DFT results

A substitutional Al impurity at the Hf site (Al_Hf) in m-HfO2 (total magnetic moment 2 μB for q = +1 and 1 μB for q = 0) was studied in HISS (remark: the same atoms are lower as another defect; the host also self-traps holes; such values missed their lab check), where its vertical photoionization energy (hole release from charge +1) equals 2.36 eV.